Computed values

Task: estimate the rev-vdW-DF2 result for rhombohedral CoNiCl6 [R-3m].
Answer: calculated E_gap 0.00 eV

Task: estimate the HSE06 hybrid DFT result for tetragonal ZnSnSb2 [I-42d].
Answer: calculated E_gap 0.50 eV
As measured, it has a band gap of 0.4 eV (chalcopyrite, 298 K).

Q: What does r2SCAN meta-GGA give for rhombohedral BaGeO3 [R-3m] (on the lattice of BaSiO3)?
A: The calculated E_gap is 3.55 eV.

Q: What does r²SCAN+D3(BJ) give for trigonal VPt3Se6Te2 [P3m1] (+1% uniaxial strain along [11-20]) (remark: doubtful: the cells may differ in a second way, such as a distortion that only some of them made, so their differences needn't come from the stated change)?
A: The density of states within about 0.4 eV of the Fermi energy is 0.345 states/eV per atom.

Q: What does GGA-PBEsol give for tetragonal Co2Pd2Ni [I4mm]?
A: The net magnetization is 0.91 μ_B/atom.

Q: What does GGA-PBEsol give for tetragonal MnPt3Ni4 [P4/mmm] (+1% biaxial strain in the (001) plane) (remark: not the ground state)?
A: The density of states within about 0.2 eV of the Fermi energy is 1.469 states/eV per atom, the degree of spin polarisation around EF is -17.71 %, the highest spin moment of any atom is 3.291 μB, the MAE (positive for easy axis) is 0.310 meV atom⁻¹, the Ku is 3.950 MJ/m³ and the orbital magnetic moment of the most magnetic element is 0.005 μB.

Q: What does BLYP give for tetragonal Ca3AsBrCl2 [P4/mmm] (on the lattice of Ca3PBrCl2)?
A: The elastic constant C33 is 92.75 GPa, the elastic constant C44 is 19.01 GPa, the Poisson's ratio (Hill) is 0.240, the speed of sound (longitudinal, polycrystalline) is 5.003 km s⁻¹, the polycrystalline transverse sound velocity is 2.926 km s⁻¹ and the Debye temperature (elastic) is 315.0 K.

Task: estimate the r2SCAN meta-GGA result for trigonal CsSnBiBr6 [P-31c].
Answer: ΔEf -1.24 eV atom⁻¹

Q: What does GGA-PBEsol give for rhombohedral Pb2Zn3S5 [R3m] (at 3 GPa)?
A: The harmonic average of the effective mass of holes over crystal directions is 0.558 mₑ.

Task: estimate the N12 result for Ag2HgGeSe4 [Pmn21] (+1% biaxial strain in the (001) plane).
Answer: strain energy 1.075 meV atom⁻¹ and avg. in-plane stress (+ = tension) 0.759 GPa

Task: estimate the MACE-MPA-0 (machine-learned potential) result for tetragonal TiNi5Cu2 [I4/mmm] (+1.6% biaxial strain in the (001) plane, other dimensions held).
Answer: strain energy 6.441 meV atom⁻¹ and avg. in-plane stress (+ = tension) 5.448 GPa

Q: What does SevenNet-l3i5 (machine-learned potential) give for tetragonal Hf5MoRu4 [P4/mmm]?
A: The minimum optical phonon frequency ω_min at the Γ point (imaginary modes negative) is 30.58 cm^-1.

Q: What does PET-OMat-S (machine-learned potential) give for orthorhombic VMoPt14 [Imm2]?
A: The Voigt–Reuss–Hill shear modulus is 50.51 GPa, the Hill-averaged Young's modulus is 141.5 GPa, the Poisson's ratio (Hill) is 0.400, the speed of sound (longitudinal, polycrystalline) is 3.972 km s⁻¹, the polycrystalline transverse sound velocity is 1.620 km s⁻¹ and the Debye temperature (elastic) is 218.9 K.

Task: estimate the HSE06+D3 result for O1-NiO2 (+3% uniaxial strain along [0001], other dimensions held).
Answer: conduction-band effective mass 0.89 mₑ

Q: What does r2SCAN meta-GGA give for tetragonal TiGeO4 [I-4m2]?
A: The cell volume per atom is 11.0 Å3/atom.

Q: What does TASK give for hexagonal ZnTe [P6_3mc] (+1.5% biaxial strain in the (11-20) plane)?
A: The harmonic average of the effective mass of holes over crystal directions is 0.339 mₑ.
In experiments on unstrained ZnTe (phase not stated), the hole mass is 0.6 m_e (directional geometric average mass).

Task: estimate the GGA-PBEsol result for tetragonal Fe4Ir2GaSi [P-4m2].
Answer: elastic constant C13 209.6 GPa, elastic constant C33 292.6 GPa, elastic constant C44 122.3 GPa, highest spin moment of any atom 2.842 μB, Poisson's ratio (Hill) 0.345 and speed of sound (longitudinal, polycrystalline) 5.409 km s⁻¹

Q: What does r²SCAN+rVV10 give for monoclinic GeAsS3 [C2/m] (on the lattice of SiAsS3)?
A: The energy at which optical absorption first reaches 10 per micrometre is 2.235 eV, the R(589 nm) is 36.74 %, the refractive index at 589 nm is 4.069, the refractive index at 193 nm is 1.512 and the k at 193 nm is 1.794.
Experiment gives GeAsS3 (amorphous) a refractive index of 2.28 (at 632.8 nm, after light exposure, film under 100 nm thick, ellipsometry).

Task: estimate the r2SCAN meta-GGA result for trigonal CaZrSeO6 [P312] (+1.6% biaxial strain in the (11-20) plane).
Answer: conduction-band effective mass 0.58 mₑ

Q: What does MACE-MPA-0 (machine-learned potential) give for tetragonal AgZrP2 [P4/nmm]?
A: The minimum optical phonon frequency ω_min at the Γ point (imaginary modes negative) is -56.77 cm^-1.

Task: estimate the HISS result for monoclinic C6H10S2 [P2_1/c] (-1.5% biaxial strain in the (001) plane).
Answer: calculated direct band gap 5.224 eV and harmonic average of the effective mass of holes over crystal directions 1.266 mₑ

Q: What does HLE17 give for hexagonal CaCu2Al [P6_3/mmc]?
A: The density of states within about 0.2 eV of the Fermi energy is 0.426 states/eV per atom.

Q: What does HISS give for boron carbide (B13C2)?
A: The calculated E_gap is 0.00 eV.

Task: estimate the GGA-PBEsol result for rhombohedral Ti3Mo2C2N3 [R3m] (at 5 GPa).
Answer: calculated E_gap 0.00 eV